Q: What does r2SCAN+rVV10 give for wurtzite BeO doped with 16.7% Mg on the cation sites (zero stress, single Be₄₀Mg₈O₄₈ SQS, homogeneous polarization switching via the nonpolar h-BN-like phase)?
A: The spontaneous polarization P_s (half the switched charge along c) is 111.6 μC cm⁻², the mean distance moved by the anions relative to the cations is 1.054 Å and the effective anion charge averaged over the switching path is -1.99 e.

Task: estimate the r2SCAN+rVV10 result for Al-substituted wurtzite Zn₀.₆₇Mg₀.₃₃O (cation-site fraction 4.17%) with compensating cation vacancies (cation-site fraction 2.08%) (zero stress, single Zn₂₉Mg₁₆Al₂O₄₈ SQS, homogeneous polarization switching via the nonpolar h-BN-like phase).
Answer: spontaneous polarization P_s (half the switched charge along c) 82.0 μC cm⁻², mean distance moved by the anions relative to the cations 1.186 Å and effective anion charge averaged over the switching path -2.01 e